r²SCAN+rVV10 predicts that the etch step (*Si)2(*SiF)Si• + CH2F2(g) → (*Si)2(*SiF)SiF + CH2F(g) (the dangling bond taking F from CH2F2) on Si(100)-(2×1), with one F on each dimer atom (1.18 nm² cell) (remark: its k-points omit Γ, so the gap may be too wide) has a vacuum-referenced energy of the slab's lowest unoccupied state after reaction and desorption of any volatile product of -5.35 eV.